Compound; Symmetry; Case; Theory; Remark; Result
TaSi2; P6222; randomly placed Si vacancies, 12.2 per 100 lattice sites, or 18% of the Si sites; PBEsol; -; "d_min(Ta–Ta) 2.90 angstrom; shortest Ta–Si distance 2.50 angstrom; d_min(Si–Si) 2.37 angstrom"
TaN; Fm-3m, cubic; Ta lattice sites left vacant at random, 12.0 defects per 100 lattice sites, i.e. 24% of the Ta sublattice; PBEsol; the perfect host distorts too; "d_min(Ta–Ta) 2.77 angstrom; shortest Ta–N distance 1.83 angstrom; d_min(N–N) 2.64 angstrom"